Q: What does r2SCAN give for substitutional N on the S site (N_S) in zinc blende ZnS [F-43m, No. 216]?
A: The Bader charge of the N atom in charge state -1 is -1.49 e.

Task: estimate the r2SCAN+rVV10 result for a neutral N atom on C's site in H-covered diamond(111) (calculated in a cell of 0.88 square nanometers) (remark: a carrier lies partly on the slab's underside; charges from the smooth valence density).
Answer: Bader charge of the N atom (in the top atomic layer, without that site's H) -1.00 e